Computed values

## Pca2_1 ZrO₂ (011) slab in vacuum (8 cation layers), polarization along c, HCl adsorbed on both sides, 3 per side per 38 Å² surface cell
r2SCAN+rVV10 results
remark: not checked against measurements; it may have no barrier to the lower form; some molecules are loosely bound and turn easily; sensitive to the arrangement of H; only metastable
E_vac(P+ face) − E_vac(P− face): -1.16 eV

## peroxide-type STH defect (q = +2) in a-InGaZnO (In/Ga/Zn = 3/1/1), on atoms within a few Å of an O site at the top of the valence band, originally bonded to Ga at 1.83 Å, Zn at 2.03 Å, In at 2.10 Å, Fermi level at the conduction band minimum, against the perfect film
DD-PBE0 results
remark: a learned potential made the glass; not checked against measurements, and a related check on crystals missed; one site in one model
E_form, charge state +2: 3.73 eV

## amorphous In-Ga-Zn oxide (In:Ga:Zn = 4:1:1), O atom (neighbours Ga at 1.97 Å (which has 5 O), Zn at 2.12 Å (5 O), In at 2.19 Å (5 O), In at 2.23 Å (6 O)), defect-free, quenched sample 4
LAK ΔSCF on r2SCAN geometries results
remark: not checked against measurements; a learned potential made the glass
XPS chemical shift ΔE_b of the O 1s level relative to its mean in the defect-free film: 0.11 eV

## missing oxygen atom near the interface of o-Hf₀.₅Zr₀.₅O₂(100) on a-SiO₂, distance from interface 2 into o-Hf₀.₅Zr₀.₅O₂: 0.4 Å, site bonded to 1 hafnium and 1 zirconium atoms
HSE results
remark: one site in one model; this method missed its lab check
isotropic HFCC (91Zr) of the atom with the largest spin population, charge state +1: -197.1 MHz

## c-In₂O₃, Mo_In, In site in a shell of 6 O, mean radius 2.19 Å, charge states +2 and +1 with net moments of 1 μB and 2 μB respectively, the +2 state being metastable
DD-r2SCAN results
remark: the host also self-traps holes; such barriers missed their lab check, and real ones can be far lower
Marcus barrier for hole capture in charge state +1: 0.61 eV

## gas-phase dissociative ionization e⁻ + ZrMeF → ZrF + CH3⁺ + 2 e⁻
PBE0-D3(BJ)//ωB97X-D3(BJ) results
remark: not checked against measurements; a ground state's spin is unsure
thermodynamic threshold (T = 0 K): 13.16 eV

## Ba3Cd2Sb4 (C2/m), r2SCAN structure, axes b < c < a
PBEsol + Boltzmann transport with a constant mean free path results
remark: the same calculation in r2SCAN missed its lab check; without dispersion, so weakly bound layers or chains may lie too far apart; so anisotropic that a polycrystal's value can lie far from the mean
orientationally averaged weak-field ordinary Hall coefficient at 295 K: 63.9 ×10⁻¹⁰ m³/C

## OH-terminated anatase TiO₂(001) (4.7 terminal OH nm⁻²), Cl atom (in Cl2Ti; bonded to Ti; accepting an H bond from O; one of 2 alike) of the adsorbed product of the step O-H* + O-TiCl3* → (O)2TiCl2* + HCl (earlier: TiCl4 binds at O-H and loses Cl as HCl), surface concentration Γ = 0.78 nm⁻²
HSE06 ΔSCF on r2SCAN+rVV10 geometries results
remark: its lab check passed, but had no case like this; the real surface's full reconstruction is left out; the product may have lower forms
chlorine 2p3/2 ionisation energy referred to the adsorbate-free surface's vacuum level after calibration against a single measured line: 204.50 eV

## Rb + Hf system (two neutral atoms in free space), lowest-energy state found, with respect to the isolated atoms
scalar-relativistic CCSD(T) results
remark: not checked against measurements
V(r = 1 Å): 222.9 eV

## the reaction RhO(CH2CHCHCH2)* → RhO* + CH2CHCHCH2* on Rh(211)
rev-vdW-DF2 results
remark: this method missed its lab check
reaction barrier measured from the adsorbed reactant: 0.33 eV

## an isolated pair of neutral Mn and Pb atoms, lowest electronic state found, relative to the separate atoms
scalar-relativistic CCSD(T) results
remark: not checked against measurements
V(r = 0.35 Å): 7432.3 eV
V(r = 0.8 Å): 473.7 eV
V(r = 0.9 Å): 297.6 eV

## amorphous ternary oxide containing gallium and zinc in a mole ratio of 5 to 1, Ga atom (neighbours O at 1.89, 1.91, 1.92, 1.93 and 2.13 Å; nearest metal Zn at 2.78 Å; 4.65 Å from the defect) at an O vacancy (charge +1; the missing O was bonded to 3 Ga; nearest metals Ga at 1.8 Å, Ga at 2.0 Å, Ga at 2.3 Å, Ga at 3.2 Å and Ga at 3.7 Å)
HSE06 on r2SCAN geometries results
remark: a learned potential made the glass; this form is never the stable one in HSE06
s contribution to the local spin moment in the PAW sphere: 0.003 electrons
l = 1 projected spin population in the atom's PAW augmentation sphere: 0.003 electrons
n_d↑ − n_d↓ in the atom's PAW sphere: 0.001 electrons